Simulation summary

[r²SCAN on HSE06 geometries] elemental silicon, B on a lattice site next to a Cr interstitial, charge +1, spin 2, about Cs symmetry, nucleus: Si with 4 Si at 2.35 to 2.45 Å and 1 Cr at 2.50 Å, 2.5 Å from the atom with the most spin (remark: the isotropic part lacks core polarization): isotropic part of the ²⁹Si hyperfine tensor = 4.73 MHz, b(²⁹Si) (A∥ = a + 2b) = 1.52 MHz
[hybrid DFT (HSE06)] beta-Si3N4 (space group P63/m), C on N's site next to C on Si's site, charge +2, spin 1/2, on the N site with 3 Si at a mean 1.73 Å, about Cs symmetry, nucleus: Si with 4 N at 1.71 to 1.74 Å, 2.78 Å from the atom with the most spin, mean of 2 alike (remark: the isotropic part lacks core polarization): isotropic part of the ²⁹Si hyperfine tensor = -69.3 MHz, b(²⁹Si) (A∥ = a + 2b) = -5.01 MHz
[PBEsol on HSE06 geometries] 4H-carborundum, Cu dopant on a Si site, 4H polytype, charge -1, spin 1, on the hexagonal site of Si, about C3v symmetry, nucleus: Si with 4 C at 1.85 to 1.90 Å, 3.06 Å from the atom with the most spin, mean of 6 alike (remark: not fully relaxed; the isotropic part lacks core polarization): isotropic part of the ²⁹Si hyperfine tensor = 1.91 MHz, b(²⁹Si) (A∥ = a + 2b) = -0.69 MHz
[hybrid DFT (HSE06)] α-quartz silicon(IV) oxide, Ge dopant on a Si site next to an O vacancy, charge +1, spin 1/2, about C1 symmetry, nucleus: Si with 4 O at 1.61 to 1.62 Å, 3.11 Å from the atom with the most spin (remark: this charge is never the stable one; the isotropic part lacks core polarization): isotropic part of the ²⁹Si hyperfine tensor = -28.2 MHz, b(²⁹Si) (A∥ = a + 2b) = -2.32 MHz